r²SCAN predicts that W4NiS8 (R3m) has a lowest E_f (antisite pair) of 6.00 eV. r²SCAN gives Y4N2Te3 (C2/m) (elements: metals) a lowest E_f (antisite pair) of 5.47 eV. r²SCAN+rVV10 predicts that ZrTmKSe4 (P2_1/c) has a lowest E_f (antisite pair) of -0.01 eV. r²SCAN predicts that α-VBiPbO5 (elements: metals) has a lowest E_f (antisite pair) of 0.12 eV. r²SCAN gives Sr3Pr4O9 (C2/m) a lowest E_f (antisite pair) of 0.05 eV. r²SCAN+rVV10 gives AlCs6Sb3 (P2_1/m) a lowest E_f (antisite pair) of 2.01 eV. r²SCAN gives GaAuO2 (R-3m) (elements: metals) a lowest E_f (antisite pair) of 5.11 eV. r²SCAN predicts that Heusler GaHfNi2 (elements: metals) has a lowest E_f (antisite pair) of 1.66 eV. r²SCAN+rVV10 gives In3LaTe6 (P4/ncc) (elements: metals) a lowest E_f (antisite pair) of 1.47 eV. r²SCAN predicts that CaPoO3 (R-3) (elements: metals) has a lowest E_f (antisite pair) of 0.16 eV. HSE06 predicts that CdCu2GeSeS3 (Cm) has a lowest E_f (antisite pair) of 0.38 eV. r²SCAN+rVV10 gives MoHgTe2 (P6_3/mmc) (elements: metals) a lowest E_f (antisite pair) of 1.65 eV.